Computed values

near-interface Si dangling bond (back bonds: 2 Si, 1 O) in Al2O3 on Si(001) (0.6 Å into the Si from interface 1, the upper (001) face of Si against Al2O3, total charge 0, reaction: among the atoms of Si-H + HCl, a step that breaks Si-H and O-H and forms Si-Cl, Al-O and H-H) was studied in RPBE (remark: one path at one site in one model; the products have a lower arrangement; not checked against measurements), where its ΔE of the final state (reference: passivated site alone at q = 0 and free HCl) equals 1.29 eV.